compound; symmetry; system; method; theoretical band gap [eV]
ZrGeN2; No. 123; -; GGA-PBEsol; 0.00
CaBaTi2O6; Pmm2; -; optB88-vdW; 2.03
ordered Hf0.5Zr0.5S2; -; freestanding sheet, -3% biaxial strain in its plane; PBE0@PBE; 2.46
L10 CuAu; -; +2% biaxial strain in the (001) plane; revPBE+D3(BJ); 0.00